Simulation summary

Crystal & Symmetry & Method & Electron occupation of the 4d subshell per palladium atom & Centre of gravity of the occupied Pd 4d states with respect to the Fermi energy [eV] & Electron occupation of the 4s subshell per germanium atom & Centre of gravity of the occupied Ge 4s states with respect to the Fermi energy [eV] & Electron occupation of the 4p subshell per germanium atom & Centre of gravity of the occupied Ge 4p states with respect to the Fermi energy [eV] \\
\hline
La₂Ni₄PdGe₃ & P4̄m2, tetragonal & r²SCAN & 9.3 & -3.22 & 1.4 & -8.97 & 3.1 & -3.19 \\